Task: estimate the PBEsol result for ordered CdS0.5Se0.5 (space group P3m1).
Answer: length of lattice vector a 4.215 Å, lattice parameter c 6.883 Å, crystallographic density D_x 5.265 g/cm^3, mean nearest-neighbour distance 2.554 Å and shortest interatomic contact 2.527 Å

Q: What does r²SCAN give for Zn_Al in LuAl3 (space group P63/mmc) (1 in every 18 substituted)?
A: The length of lattice vector a is 6.079 Å, the lattice parameter c is 4.585 Å, the average distance from the dopant site to its 12 nearest neighbors is 2.942 Å and the relative variation of the volume per atom is -0.322 %.

Task: estimate the PBEsol result for Cl_Se in Cu3VSe4 (space group P-43m) (1 in every 16 substituted).
Answer: length of lattice vector a 5.527 Å, average distance from the dopant site to its 4 nearest neighbors 2.425 Å and relative variation of the volume per atom 0.567 %

Q: What does r²SCAN give for ordered Ga1.5Al0.5S3 (space group R3)?
A: The length of lattice vector a is 6.117 Å, the lattice parameter c is 16.59 Å, the crystallographic density D_x is 3.972 g/cm^3, the mean nearest-neighbour distance is 2.382 Å and the average bond length from Ga to its 6 closest atoms is 2.466 Å.